DFT results

When CrS2 (space group Fmm2) (with the lattice vectors of VS2) is calculated with r2SCAN+D3(BJ), the strong optical absorption onset E_onset at 10 μm⁻¹ is 0.977 eV, the reflectivity R(λ = 589 nm) is 55.67 %, the refractive index n (λ = 589 nm) is 3.410, the imaginary part of the refractive index at 589 nm is 3.365, the refractive index n (λ = 193 nm) is 1.114 and the imaginary part of the refractive index at 193 nm is 1.608.